the study of a defect (r2SCAN, against HSE06's band edges) gives a sulfur interstitial (Sᵢ) in LuAlO₃ perovskite a defect's formation energy in mid-gap, under the growth that favours it of 7.81 eV and an interstitial's formation energy in mid-gap, from its element of 7.65 eV. r2SCAN+U predicts that HfW₄O₁₂ [I4/mmm] has a density of 8.52 g/cm³ and an energy above competing phases of 119 meV/atom. r2SCAN+rVV10 predicts that a nickel interstitial (Niᵢ) in CdZn₄Te₄S [Imm2] has a binding energy of one added Ni atom of -1.72 eV, a volume that one added Ni atom takes up of 4.6 Å³ and a change of the cell's net moment with one Ni atom added of 0.00 μB. r2SCAN+rVV10 predicts that NbRuP [Pnma] has a shear modulus of 129 GPa and a Young's modulus of 333 GPa.